Compound & Symmetry & Case & Functional & Remark & Result & experiment \\
\hline
SrPd2Ge2 & I4/mmm & As_Ge, 1 in 10 & PBEsol & - & density of states within about 0.4 eV of the Fermi level 0.534 states/eV per atom & - \\
Cd4TeSe3 & P-43m & - & bond-order (force field) & - & volume 29.1 Å³ per atom & - \\
SrZrAs2 & R-3m & - & PBEsol & - & lattice constant a 3.978 Å; lattice constant c 21.08 Å & - \\
TaVO5 & P21/m & (010) surface, 9.4 Å film & PBE & - & ionization potential 6.44 eV & - \\
Cd4ZnTe5 & Imm2 & - & HSE06 & - & theoretical smallest direct gap 1.509 eV & Cd0.8Zn0.2Te (alloy, F-43m): optical gap = 1.57 eV (300 K, transmission cut-on energy, optical transmission) \\
Sr2TiNbO6(100) surface & I4/m & 11.3 Å film & PBE & - & surface energy 1.10 J/m² & - \\
Be2YTaSi2 & P-3m1 & - & PET-OMat-S (machine-learned potential) & - & lowest optical phonon at the zone centre (negative if imaginary) 147.2 cm⁻¹ & - \\
ZrTiO4(100) surface & I-4m2 & 7.8 Å film & HSEsol & - & ionization potential 7.92 eV & - \\
KScBr4 & Cmmm & (010) surface, 5.3 Å film & HSE06 & - & ionization potential 7.39 eV & - \\
CdHgS2 & P-4m2 & neutral Hg-on-S antisite, 32-atom cell & r²SCAN & - & mean outward shift of the defect site's first shell of neighbours 0.251 Å; largest shift of a host atom 0.552 Å & - \\
alpha-PtO2 & P-3m1 & - & LDA & - & mean electron mass 0.87 electron masses & - \\
In2SeS & P3m1 & sheet, 1 layer & HSE06 & doubtful & electron affinity 4.19 eV & - \\
Ga3Sn & Cm & - & PBEsol & - & lattice constant a 7.595 Å; lattice constant b 5.121 Å; lattice constant c 4.467 Å & - \\
CoNi2Si6 & Immm & Cu_Si (next to 2 Co and 2 Ni), 1 in 24 & AM05 & doubtful: it includes the strain energy of another functional's geometry & substitution energy 0.90 eV & - \\
Ga3AlN2P2 & Cm & - & PBEsol & - & energy of formation -0.41 eV per atom & - \\
FeMoAs2(100) surface & Pmn21 & 10.0 Å film & PBE & - & density of states within about 0.2 eV of the Fermi level 0.725 states/eV per atom; spin polarisation near the Fermi level -30.79 %; largest spin moment on one atom 2.251 μB & - \\
SnSSe & - & Vac_Sn^{×} (next to 4 S and 2 Se) in a sheet, 27-atom cell & RPBE & doubtful & electron affinity 4.79 eV & - \\
Ga2Al3As3Sb2(11-20) surface & R3m & 8.3 Å film & revPBE+D3(BJ) & - & theoretical band gap 0.88 eV & - \\
Ge7Si5 & R3 & Al_Si (site 1 of 5), 1 in 10 & PET-OMAD-S (machine-learned potential) & - & substitution energy 0.44 eV & - \\
γ-CuTi-type ZrAg & - & - & PBEsol & - & energy of formation -0.16 eV per atom & - \\
Ir2B3(100) surface & C2/m & 5.2 Å film & r²SCAN & doubtful: it includes the strain energy of another functional's geometry & surface energy 1.75 J/m² & - \\
CdMnTe2(11-20) surface & P-3m1 & 4.2 Å film & PBE & - & surface energy 0.05 J/m² & - \\
defect chalcopyrite HgGa2S4 & I-4 & In_Hg, 1 in 5 & r²SCAN & - & theoretical widest gap near the Fermi level 1.940 eV; theoretical gap between filled and empty levels 0.000 eV & undoped HgGa2S4 (I-4): band gap = 2.84 eV (300 K, same data interpreted as direct gap, unpolarized, optical measurements) \\
Th2Ga(101) surface & I4/mcm & 9.1 Å film & r²SCAN & - & work function 3.13 eV & - \\
CsCl-type RbBr & Pm-3m & (110) surface, 17.3 Å film & PW91 & doubtful: it includes the strain energy of another functional's geometry & surface energy 0.13 J/m² & - \\
In3NAs2 & P3m1 & C_N, 1 in 4 & PBEsol & - & density of states within about 0.4 eV of the Fermi level 0.154 states/eV per atom & - \\
GeSnO4(010) surface & Cmmm & 9.8 Å film & PBE & - & ionization potential 7.12 eV & - \\
Hf11AlN16 & P-4m2 & - & r²SCAN & - & theoretical widest gap near the Fermi level 1.419 eV; theoretical gap between filled and empty levels 0.000 eV & - \\
Si3Sb4 & I-43d & - & LAK & - & theoretical gap between filled and empty levels 0.000 eV & - \\
Ga2TeSe & R3m & sheet, 4 layers & PBE+D3(BJ) & doubtful & ionization potential 4.17 eV & - \\
NaCuCl2 & P3m1 & (11-20) surface, 8.1 Å film & HSE06 & - & electron affinity 2.15 eV & - \\
HfNb2VO8 & Pmmm & - & PBEsol & - & energy of formation -2.83 eV per atom & - \\